| Compound | Space group | Case | Functional | Remark | Result |
|---|---|---|---|---|---|
| perovskite SrTiO3/BaZrO3 (001) superlattice | - | 2 and 2 cation planes in turn, stress-free, space group Pc, pseudocubic axes a ≤ b, single domain at 0 K and fixed strain | DFT-PBEsol | the same calculation in r2SCAN+rVV10 missed its lab check; the cell is polar, so this may be a frozen ferroelectric's response; omits the quantum motion that keeps real SrTiO3 non-polar | orientationally averaged static dielectric constant 41.1; out-of-plane static relative permittivity 54.1; static εr (E ∥ a) 34.6; static εr along b 34.6; c-axis static dielectric constant 54.1 |
| bare TiN(100) slab | - | tetrakis(dimethylamido)hafnium adsorbed on a full inhibitor layer of butylphosphonic acid (bound by BuPO3H2 → PC4H10O3* + ½ H2; 5.6 per nm²), less one molecule per cell,, 1.78 nm² slab cell, gas phase at 10 Pa | transition-state theory on r2SCAN+rVV10 | not checked against measurements; with estimated vibrations | log10 of the equilibrium site occupancy (fraction of sites) by the intact molecule at 250 °C, neglecting reactions -10.4 |
| the aqueous cleavage of the Si-N bond of Si(NH2)2F-NHSiH3 (a cluster model of silicon nitride) by water (helped by H3PO4) | - | 3 further explicit waters, etchant at 1 mol/L, associative path | r2SCAN-D4/SMD//B3LYP-D4 | this method missed its lab check; the change with temperature is unreliable; probably overstates the barrier, as another protonated group would leave first; ωB97M-V's Si-N barriers are far below those from measured etch rates | log10 of the pseudo-first-order Eyring rate constant per bond in s⁻¹ at 80 °C and 1 mol/L etchant -0.9; log10 of the pseudo-first-order Eyring rate constant per bond in s⁻¹ at 160 °C and 1 mol/L etchant 1.7 |
| GeCl3 + Br⁺ + 2e⁻ channel in the electron ionization of gas-phase GeCl3Br | - | - | PBE0-D3(BJ)//ωB97X-D3(BJ) | not checked against measurements | thermochemical threshold Eth(0 K) 14.90 eV |
| gas-phase reaction HfCl4 + SiH3OSiOSiH3 → Hf(SiCl(OSiH3)2)Cl3 | - | second reactant: a molecular model of a twofold Si, which is a silylene; surface modeled: silica | ωB97M-V//ωB97X-D3(BJ) | - | κ_Eck at 100 °C for the highest-lying TS 1; κ_Eck at 200 °C for the highest-lying TS 1; κ_Eck at 300 °C for the highest-lying TS 1; κ_Eck at 400 °C for the highest-lying TS 1 |
| surface reaction Rh(CH3NC(CH3)NCH2)_ads → Rh_ads + CH3NC(CH3)NCH2_ads on Rh(111) | - | - | harmonic transition-state theory on rev-vdW-DF2 | this method missed its lab check on barriers | log₁₀ of the forward rate constant kf (s⁻¹) at 200 °C 10.0; log₁₀ of the forward rate constant kf (s⁻¹) at 300 °C 10.6; log₁₀ of the forward rate constant kf (s⁻¹) at 400 °C 11.0; 300 °C reverse rate constant per site at unit coverages, log10(k/s⁻¹) 9.8 |
| structurally rearranged amorphous Si3N4 surface bearing NH2 and NH groups | - | one impact of a neutral 25 eV Ar atom, projectile launched perpendicular to the surface, aimed to miss nitrogen 4.2 Å deep by 1.12 Å and silicon 5.2 Å deep by 0.41 Å, 0 K substrate, depths taken from the highest host atom, negative above it | r2SCAN molecular dynamics | one trajectory, not a mean; a learned potential made the glass | depth of the impinging particle after 1.2 fs of simulation time -1.05 Å; depth of the impinging particle after 7.1 fs of simulation time -0.40 Å; depth of the impinging particle after 13 fs of simulation time 0.25 Å; depth of the impinging particle after 19 fs of simulation time 0.90 Å; depth of the impinging particle after 25 fs of simulation time 1.54 Å; depth of the impinging particle after 31.1 fs of simulation time 2.19 Å |
| Ta at the coincidence interface of Ru(0001) with O-terminated α-quartz SiO2(0001) | - | most stable interstitial site, one solute atom per 0.82 nm², matched at 13:4 surface cells, rotated by 13.9°, SiO2 strained by -0.9% and -0.9% | DFT-r2SCAN | not checked against measurements; an idealized interface, with no sites tried inside the SiO2; an atom of the other material was displaced | energy change on moving the solute from a substitutional site in bulk Ru to the segregation site -2.56 eV |
| gas-phase formation of HfCl3I and SiH2ClI from HfCl4 and SiH2I2 via ligand exchange | - | - | PBE0-D3(BJ)//ωB97X-D3(BJ) | not checked against measurements | enthalpic barrier at 298 K from infinitely separated reactants along the singlet reaction path 70.2 kJ/mol |
| gaseous Ta(NtBu)F⁺ | - | doublet, cation of: (tert-butylimido)fluorotantalum | ωB97X-D3(BJ) | - | ZPE 3.525 eV |
| Mo(CO)6* → Mo(CO)5* + CO* on Si-terminated tetragonal MoSi2(112) | - | - | rev-vdW-DF2 | this method missed its lab check | activation energy from the adsorbed reactant 0.68 eV; ETS − E(gas-phase reactant) 0.14 eV |
| rhombohedral GaInZnO4 | R3m | Ga-site Sb, orientationally averaged, ordered configuration, +2 charge state, without scattering by free carriers | r2SCAN + T-matrix and Boltzmann transport | this method missed its lab check on dopants that give free carriers; the defect's scattering is probably a little low; the real, disordered material conducts heat much less well | defect concentration nd that lowers κL by 10% at room temperature 8e+19 per cm³ |